Q: What does LDA give for Mg3TiRh4 (10-10) in R-3m, no. 166 (6.3 Å slab)?
A: The N(E) within ~0.2 eV of EF is 0.612 states/eV per atom.

Q: What does rVV10 give for a sheet of NiTa2S6 in C2/m, no. 12 (layer count 1)?
A: The N(E) within ~0.2 eV of EF is 0.174 states/eV per atom.